compound & space group & system & theory & remark & frequency of resonant phonon scattering [THz] \\
\hline
4H-SiC & P63mc & Ge on Si's site, 4H polytype, hexagonal (h) Si site, neutral & r2SCAN + T-matrix & not checked against measurements & 6.2 \\